gaseous Ir(hfac)(CO)2, name: dicarbonyl(hexafluoroacetylacetonato)iridium by G0W0@ωB97X-D3(BJ)//ωB97X-D3(BJ) (remark: not checked against measurements) -> binding energy of occupied level 31 (counted from the highest, with levels of like energy grouped) 25.0 eV, binding energy of occupied level 32 (counted from the highest, with levels of like energy grouped) 26.1 eV, binding energy of occupied level 33 (counted from the highest, with levels of like energy grouped) 33.3 eV, binding energy of occupied level 34 (counted from the highest, with levels of like energy grouped) 35.2 eV, binding energy of occupied level 35 (counted from the highest, with levels of like energy grouped) 38.6 eV
gaseous AlMe(hfac), name: (hexafluoroacetylacetonato)(methyl)aluminium by G0W0@ωB97X-D3(BJ)//ωB97X-D3(BJ) (remark: not checked against measurements) -> binding energy of occupied level 31 (counted from the highest, with levels of like energy grouped) 32.1 eV, binding energy of occupied level 32 (counted from the highest, with levels of like energy grouped) 32.7 eV, binding energy of occupied level 33 (counted from the highest, with levels of like energy grouped) 37.9 eV, binding energy of occupied level 34 (counted from the highest, with levels of like energy grouped) 40.6 eV